- BaSrLaO3 (space group C2/c): HSE density of states within about 0.4 eV of the Fermi level 0.217 states/eV per atom
- K3ScV2O8 (space group P-3m1), neutral O vacancy (2-fold site), 42-atom cell: r²SCAN+rVV10 net spin moment of the cell 2 μB, largest spin moment on one atom 1.135 μB